Simulation summary

formula & symmetry & case & theory & total magnetic moment per atom [μB per atom] & experiment \\
\hline
K$_{2}$TiH$_{5}$ & P4/mmm & - & mBEEF & 0.00 & - \\
Na$_{3}$CrH$_{6}$ & R$\bar{3}$ & - & PBEsol+SOC & 0.30 & - \\
Cu3Au-type Mn$_{3}$Ge & - & uniaxially strained by -2.4% along [001] & LAK & 2.92 & unstrained Mn3Ge (D0_22, I4/mmm): saturation moment per atom = 0.23 μB (298 K, composition Mn3.4Ge) \\
CdHgVO4 & Cm & - & DFT-PBEsol & 0.14 & - \\